monoclinic CaFeO(AsO4) (C2/c) | r2SCAN meta-GGA | cell volume per atom: 12.1 Å^3/atom
hexagonal Ba2CrRuO6 (P-6m2) | r2SCAN meta-GGA | cell volume per atom: 13.4 Å^3/atom
Mn5Ge3N8 (P1) | r2SCAN meta-GGA | cell volume per atom: 11.7 Å^3/atom
hexagonal Ba3La2As4 (P63/mcm) | r2SCAN meta-GGA | cell volume per atom: 33.9 Å^3/atom